DFT results

[HSE06] MgZn3Se4 (space group P-43m, no. 215), substitutional lithium impurity at the zinc site, an ordered alloy, with the pure elements as reservoirs (remark: a lower state may be missing; not checked against measurements): formation energy ΔE_f with the Fermi level at the center of the bandgap = -0.17 eV, most stable charge state with the Fermi level at midgap = -1 e, defect formation energy at the valence band maximum (q = -1) = 1.15 eV
[HSE06] cubic strontium titanium trioxide (space group Pm-3m, no. 221), substitutional bromine impurity at the oxygen site, with the pure elements as reservoirs (remark: not checked against measurements): formation energy ΔE_f with the Fermi level at the center of the bandgap = 3.92 eV, most stable charge state with the Fermi level at midgap = 1 e, defect formation energy at the valence band maximum (q = +1) = 2.25 eV